a-HfO2 with an OH site density of 6.7 sites/nm², reaction O-H* + GaMe3 → O-GaMe2* + CH4 (GaMe3 = trimethylgallium) at a full inhibitor layer of aniline (bound by aniline + OH* → C6H6N* + H2O; 4.2 per nm²), 10 Pa gas pressure, 1.19 nm² cell
functional: transition-state theory on r2SCAN+rVV10
remark: not checked against measurements; one patch of a glass that a learned potential made; with estimated vibrations
log10(k_des/s⁻¹) of the gaseous product at 250 °C: 12.3
log10 of the reaction probability per impingement at T = 250 °C: -15.3

a-SiO2 with an OH site density of 4.1 sites/nm², reaction O-H* + Ru(EtCp)2 → O-Ru(EtCp)* + EtCpH (Ru(EtCp)2 = bis(ethylcyclopentadienyl)ruthenium) at a full inhibitor layer of 2,2,6,6-tetramethyl-3,5-heptanedione (enol) (bound by Hthd + OH* → C11H19O2* + H2O; 1.4 per nm²), less one molecule per cell,, 10 Pa gas pressure, 1.45 nm² cell
functional: transition-state theory on r2SCAN+rVV10
remark: not checked against measurements; one patch of a glass that a learned potential made; the slab has a lower form; with estimated vibrations
log10(k_des/s⁻¹) of the gaseous product at 250 °C: -1.6

clean (0001) surface of ruthenium, reaction [C5H6O2]H* + Hf(OtBu)4 → [C5H6O2]Hf(OtBu)3* + tBuOH (Hf(OtBu)4 = tetrakis(tert-butoxo)hafnium) at a full inhibitor layer of acetylacetone (enol) (bound by Hacac → C5H7O2* + ½ H2; 2.5 per nm²), 10 Pa gas pressure, 1.57 nm² cell
functional: transition-state theory on optB88-vdW//r2SCAN+rVV10
remark: not checked against measurements; with estimated vibrations
log10(k_des/s⁻¹) of the gaseous product at 250 °C: 6.9
log10 of the reaction probability per impingement at T = 250 °C: -4.6

Si(110), with one H on each top Si atom, reaction Si-H* + HfCl4 → Si-Cl* + HfHCl3, 1.25 nm² cell, gas at 10 Pa
functional: transition-state theory on HSE06-D3(BJ)//r2SCAN+rVV10
remark: not checked against measurements
log10(k_des/s⁻¹) of the gaseous product at 250 °C: 12.4

a-WO3 surface (4.1 OH nm⁻²) representing the native oxide of tungsten, reaction C5H13O2Si* + H2O → C5H14O3Si + H* at a full inhibitor layer of trimethoxy(propyl)silane (bound by Si(nPr)(OMe)3 + H* → SiC5H13O2* + CH4O; 2.0 per nm²), 10 Pa gas pressure, 1.46 nm² cell
functional: transition-state theory on r2SCAN+rVV10
remark: this method missed its lab check on layers' densities and losses; one patch of a glass that a learned potential made
log10(k_des/s⁻¹) of the gaseous product at 250 °C: 9.1
log10 of the reaction probability per impingement at T = 250 °C: -10.3

TiN(111), with a full layer of O in the places of the next N, and H on one O in three, carrying the product of O-H* + CoCp2 → O-Co(C5H5)* + CpH, reaction Co(C5H5)* + H2 → CoH* + CpH, 0.93 nm² cell, gas at 10 Pa
functional: transition-state theory on r2SCAN+rVV10
remark: not checked against measurements; the precursor's own reaction is doubtful; the reference surface isn't in its lowest form
log10(k_des/s⁻¹) of the gaseous product at 250 °C: 7.1
log10 of the reaction probability per impingement at T = 250 °C: -14.1

amorphous Si3N4 with 4.3 NH2 and 4.3 NH per 100 Å² of surface, reaction NH2* + OctPO3H2 → C8H18O3P* + NH3 (OctPO3H2 = octylphosphonic acid), 10 Pa gas pressure, 2.33 nm² cell
functional: transition-state theory on HSE06-D3(BJ)//r2SCAN+rVV10
remark: not checked against measurements; its edge-sharing tetrahedra may be unusually reactive; one patch of a glass that a learned potential made; other bonds change too; the slab has a lower form
log10(k_des/s⁻¹) of the gaseous product at 250 °C: 9.8